First-principles data

CrBr<sub>2</sub> (C2/m), at a pressure of 3 GPa / LDA (VWN) (remark: not the ground state) / magnetic moment 1.33 μB per atom
VNiSi (F-43m) / r²SCAN / magnetic moment 0.33 μB per atom
NiTaO<sub>4</sub> (Cmmm) / PBEsol / magnetic moment 0.19 μB per atom
CoAg (P-6m2), -2% uniaxial strain parallel to [11-20] / PW91 / magnetic moment 0.87 μB per atom
Mg<sub>2</sub>CeLa (Fm-3m), (001) in-plane biaxial strain of +0.5% / r2SCAN+rVV10 / magnetic moment 0.28 μB per atom
hexagonal perovskite RbNiCl<sub>3</sub>, (0001) in-plane biaxial strain of -2.25% / PW91 / magnetic moment 0.40 μB per atom
La<sub>2</sub>MnFeO<sub>6</sub> (P4/mmm), at a pressure of 5 GPa / HSE06 (remark: doubtful) / magnetic moment 0.87 μB per atom
NiBr<sub>2</sub>, nanosheet / LDA / magnetic moment 0.67 μB per atom
Mn<sub>2</sub>SeTe (P3m1) / HSEsol (remark: not the ground state) / magnetic moment 2.50 μB per atom
CuCoSe<sub>2</sub> (P3m1) / PBE (remark: not the ground state) / magnetic moment 0.34 μB per atom
TiWCN (P3m1) / PBE / magnetic moment 0.20 μB per atom
Ba3FeNiO6 (R-3c) / PBE+U / magnetic moment 0.36 μB per atom
FeSb3 (Im-3), +4.5% shear strain between [110] and [001] / PBEsol / magnetic moment 0.24 μB per atom
BaCaCr<sub>2</sub>O<sub>6</sub> (P4/mmm), -3% (001) biaxial strain, out-of-plane dimension fixed / PBEsol (remark: not the ground state; doubtful) / magnetic moment 0.26 μB per atom
CaNdV<sub>2</sub>O<sub>5</sub> (P4/mmm) / r2SCAN+rVV10 (remark: doubtful) / magnetic moment 0.69 μB per atom
Fe2C (Pnnm) / r²SCAN / magnetic moment 1.24 μB per atom; vs expt.: Fe2C (ε): saturation moment per atom = 1.15 μB